WTi3Ge8 (Amm2, no. 38)
functional: SCAN
density of states N(E) averaged over approximately EF ± 0.4 eV: 0.529 states/eV per atom

Co2Si (Fm-3m, no. 225), FM ordering
functional: r2SCAN
remark: doubtful
density of states N(E) averaged over approximately EF ± 0.4 eV: 1.107 states/eV per atom
near-EF spin polarization: -59.52 %

InTe, sheet
functional: HSE06@PBE
computed minimum direct band gap: 2.339 eV

YLa (P-6m2, no. 187), 4 GPa
functional: PBE
computed Eg: 0.00 eV
measured: YLa (phase not stated) at ambient pressure: band gap 0 eV (a metal, no gap)

ZnBeS2 (P3m1, no. 156)
functional: GLLB-SC
CBM effective mass: 0.47 m0

In3GaSe4 (P3m1), +1% uniaxial strain along [0001]
functional: PBE+D3(BJ)
harmonic mean of the directional hole effective masses: 0.145 m0

Cs2FCl (R-3m)
functional: PET-MAD-S 1.6 (machine-learned potential)
elastic stiffness coefficient c44: 13.75 GPa

AlTiN2 (P3m1, no. 156)
functional: PBE
net spin moment: 0.04 μ_B/atom